Computed values

According to PET-MAD-S 1.6 (machine-learned potential), TaNb₆C₇ (R3̄m) (+2% [112̄0] uniaxial strain) has an energy relative to the unstrained structure of 3.141 meV per atom and a uniaxial stress σ (positive in tension) of 4.730 GPa.

According to DFT-PBEsol, BiVO₄ (P4/nbm) (+1.6% [100] uniaxial strain) has an energy relative to the unstrained structure of 1.063 meV per atom and a uniaxial stress σ (positive in tension) of 1.706 GPa.

According to revPBE+D3(BJ), 4H-ZnS ((0001)-plane biaxial strain: -1.5%) has an energy relative to the unstrained structure of 5.094 meV per atom.

According to EAM (force field), TaWMo₆ (Pm) ((001)-plane biaxial strain: -0.5%) has an energy relative to the unstrained structure of 1.108 meV per atom and a mean in-plane stress σ∥ (positive = tensile) of -2.243 GPa.

At the rev-vdW-DF2 level, Ge8SSe7 (Pm) (+2.4% biaxial strain in the (001) plane, other dimensions held) shows an energy relative to the unstrained structure of 7.304 meV per atom and a mean in-plane stress σ∥ (positive = tensile) of 2.039 GPa.

At the Vashishta (force field) level, α-quartz SiO2 (P3221) (-1% biaxial strain in the (0001) plane) shows an energy relative to the unstrained structure of 0.601 meV per atom and a mean in-plane stress σ∥ (positive = tensile) of -0.757 GPa.

At the PET-OMAD-S (machine-learned potential) level, GaAlNP (P3m1) (-1% biaxial strain in the (10-10) plane) shows an energy relative to the unstrained structure of 1.996 meV per atom and a mean in-plane stress σ∥ (positive = tensile) of -2.155 GPa.

At the PET-OMat-S (machine-learned potential) level, Fe4Co3Pt (P4/mmm) (+1% biaxial strain in the (100) plane) shows an energy relative to the unstrained structure of 0.442 meV per atom and a mean in-plane stress σ∥ (positive = tensile) of 0.703 GPa.

According to DFT (r2SCAN), BaTiO₃ (I4/m) ((001)-plane biaxial strain: +2%) has an energy relative to the unstrained structure of 3.657 meV per atom and a mean in-plane stress σ∥ (positive = tensile) of 2.100 GPa.

According to GFN1-xTB (tight binding), Ge2Si (I-4m2) (-1% biaxial strain in the (110) plane) has an energy relative to the unstrained structure of 1.680 meV per atom and a mean in-plane stress σ∥ (positive = tensile) of -1.154 GPa.

At the PET-OMAD-S+D3(BJ) (machine-learned potential) level, MoSeTe (P3̄m1) ((0001)-plane biaxial strain: -2.4%) shows an energy relative to the unstrained structure of 14.39 meV per atom and a mean in-plane stress σ∥ (positive = tensile) of -4.813 GPa.

According to PET-OMat-S (machine-learned potential), VNbCN (P3m1) ((112̄0)-plane biaxial strain: +1.5%) has an energy relative to the unstrained structure of 7.695 meV per atom and a mean in-plane stress σ∥ (positive = tensile) of 8.079 GPa.

At the PET-OMAD-S (machine-learned potential) level, CoAgAl (I4mm) (-0.8% [001] uniaxial strain) shows an energy relative to the unstrained structure of 0.233 meV per atom and a uniaxial stress σ (positive in tension) of -0.714 GPa.

At the GFN1-xTB (tight binding) level, a 2D slab of ordered WS₀.₅Se₁.₅ (in-plane εxx = εyy = +1%) shows an energy relative to the unstrained structure of 2.640 meV per atom and a mean normal membrane stress (tension positive) of 1.345 N/m.

According to WC, Si₃Ge₂Sn (P3m1) ((0001)-plane biaxial strain: +1%) has an energy relative to the unstrained structure of 2.345 meV per atom and a mean in-plane stress σ∥ (positive = tensile) of 1.603 GPa.

According to DFT-PBE, TlSe-type In₀.₅Ga₀.₅Se (I4/mcm) ((100)-plane biaxial strain: -3%) has an energy relative to the unstrained structure of 10.21 meV per atom and a mean in-plane stress σ∥ (positive = tensile) of -2.015 GPa.

At the PET-OMAD-S (machine-learned potential) level, Hf₂Ti₂C₃N (R3m) (+1.6% [11̄00] uniaxial strain) shows an energy relative to the unstrained structure of 3.407 meV per atom and a uniaxial stress σ (positive in tension) of 6.267 GPa.

At the DFT-PBE level, ordered Ta₀.₅Nb₀.₅N (Ama2) ((100)-plane biaxial strain: +0.8%) shows an energy relative to the unstrained structure of 3.104 meV per atom and a mean in-plane stress σ∥ (positive = tensile) of 5.839 GPa.

At the SevenNet-0 (machine-learned potential) level, KBaZrNbO₆ (F4̄3m) ((001)-plane biaxial strain: +0.8%) shows an energy relative to the unstrained structure of 1.981 meV per atom and a mean in-plane stress σ∥ (positive = tensile) of 2.707 GPa.

According to DFT (r2SCAN), ordered Cd₀.₂₅Hg₀.₇₅Se (P4̄3m) (-1.5% biaxial strain parallel to (001), zero out-of-plane strain) has an energy relative to the unstrained structure of 4.766 meV per atom and a mean in-plane stress σ∥ (positive = tensile) of -1.693 GPa.

According to PET-OMat-S (machine-learned potential), PbSnSSe (Pmm2) (+2.4% shear strain between [100] and [010]) has an energy relative to the unstrained structure of 0.648 meV per atom and a shear stress of 0.311 GPa.

At the DFT-PBEsol level, Ge₂Sb₂SeTe₄ (Cm) (-4.5% biaxial strain parallel to (010), zero out-of-plane strain) (remark: doubtful) shows an energy relative to the unstrained structure of 40.73 meV per atom.

At the PET-OMat-S (machine-learned potential) level, Pb₃ZrHfSnO₉ (Pm) (-0.5% [100] uniaxial strain) shows an energy relative to the unstrained structure of 0.162 meV per atom and a uniaxial stress σ (positive in tension) of -0.717 GPa.

At the MACE-MPA-0 (machine-learned potential) level, In₂AlGaO₆ (R3) (sheared by +1.5% between the [11̄00] and [0001] axes) shows an energy relative to the unstrained structure of 0.560 meV per atom and a shear stress of 1.085 GPa.

At the EAM (force field) level, PtCu₃Al₈ (C222) ((001)-plane biaxial strain: -1.5%) shows an energy relative to the unstrained structure of 1.425 meV per atom and a mean in-plane stress σ∥ (positive = tensile) of -0.995 GPa.

According to rev-vdW-DF2, SnGe₇Se₅Te₃ (Pm) ((001)-plane biaxial strain: +4.5%) has an energy relative to the unstrained structure of 24.46 meV per atom and a mean in-plane stress σ∥ (positive = tensile) of 2.971 GPa.

At the PET-OMAD-S (machine-learned potential) level, zinc-blende CdTe (F-43m) (-2.4% biaxial strain in the (001) plane) shows an energy relative to the unstrained structure of 4.993 meV per atom and a mean in-plane stress σ∥ (positive = tensile) of -0.965 GPa.

At the DFT-PBE level, ordered Sn₀.₁₂₅Si₀.₃₇₅Ge₀.₅ (P4̄m2) (-1.6% [001] uniaxial strain) shows an energy relative to the unstrained structure of 1.693 meV per atom and a uniaxial stress σ (positive in tension) of -1.403 GPa.

According to DFT (r2SCAN), CsAu₃Se₂ (P3̄m1) ((101̄0)-plane biaxial strain: -2.25%) has an energy relative to the unstrained structure of 1.412 meV per atom and a mean in-plane stress σ∥ (positive = tensile) of -0.331 GPa.

According to MACE-MPA-0 (machine-learned potential), FeNiS₄ (P2/m) (+1% [100] uniaxial strain, lateral dimensions fixed) has an energy relative to the unstrained structure of 0.918 meV per atom and a uniaxial stress σ (positive in tension) of 2.090 GPa.

At the DFT-PBEsol level, TaO₂F (P4/mmm) (-0.75% [110] uniaxial strain) shows an energy relative to the unstrained structure of 0.618 meV per atom and a uniaxial stress σ (positive in tension) of -1.563 GPa.

At the GFN1-xTB (tight binding) level, ordered BiTe₀.₅Se₀.₅ (P3m1) ((0001)-plane biaxial strain: -1%) shows an energy relative to the unstrained structure of 1.094 meV per atom and a mean in-plane stress σ∥ (positive = tensile) of -0.599 GPa.